Simulation summary

We ran LDA (SIESTA, on a learned potential's structure, single-ζ) on a Σ11(113) grain boundary in Cu with C in hole 1 and C for its roomy atom and C for its tight atom, in a 3-fold cell and found that its specific resistance is 0.9195 fΩ m². We ran r2SCAN (our DFT code, on a learned potential's structure) on a Σ3 coincidence site lattice (CSL) boundary on the (112) plane of Cu and found that its specific resistance is 0.1044 fΩ m². We ran r2SCAN (our DFT code, on a learned potential's structure) on a (11-23) grain boundary in Ru and found that its specific resistance is 0.6171 fΩ m². We ran LDA (SIESTA, on a learned potential's structure, single-ζ) on a Σ11(332) GB in Mo with substitutional S at the compressed site and found that its specific resistance is 0.9057 fΩ m². When a (10-13) grain boundary in Ru with C at interstitial site 2 and a vacancy at the expanded site is calculated with r2SCAN (our DFT code, on a learned potential's structure), the specific resistance is 0.7302 fΩ m². We ran LDA (SIESTA, on a learned potential's structure, single-ζ) on a Σ5(310) grain boundary in Cu with S in hole 2 and found that its specific resistance is 0.9091 fΩ m². When the S-doped Ru (11-22) grain boundary (dopant at interstitial position 1, large- and small-volume Ru sites both vacant) is calculated with r2SCAN (CP2K, on a learned potential's structure), the specific resistance is 1.035 fΩ m². We ran r2SCAN (our DFT code, on a learned potential's structure) on the Ru (10-12) grain boundary with O segregated to interstitial sites 1 and 3 and found that its specific resistance is 0.9431 fΩ m².